Simulation summary

MnRh2Al3 in P4/mmm (using the MnCo2Al3 cell parameters) was studied in HSE06, where its magnetization M equals 0.51 μB per atom.